Ru(cyclo[CH2CHCHCHCHCH])(C6H6) adsorbed on Al-terminated RuAl(100) was studied in rev-vdW-DF2 (remark: some starts fell apart, so it may be short-lived), where its nearest-neighbour Ru_ads–Al_surf distance equals 2.50 Å, its shortest Ru-Ru bond length at the adsorbate/surface interface equals 3.05 Å, its nearest-neighbour C_ads–Al_surf distance equals 2.15 Å, its maximum Ru–C bond distance in the adsorbate equals 2.52 Å and its longest intra-adsorbate C-C bond length equals 1.55 Å.